According to hybrid DFT (HSE06), Cr on Cd's site in Cd4TeSe3 (space group Pmm2) (site 2h at 0.5 0.26 0.54) has a (+1/0) CTL above the VBM of 0.12 eV and a (+1/0) CTL below the CBM of 1.16 eV.